DFT results

## rutile phase of TiO2, P42/mnm phase, (001) film under 25% of the coherent epitaxial strain for SnO2
LDA results
remark: not checked against measurements
strain-induced energy change ΔE from the zero-stress state: 6.9 meV per formula unit
mean biaxial stress (negative if compressive): 3.7 GPa
applied biaxial strain (positive for tension): 0.95 %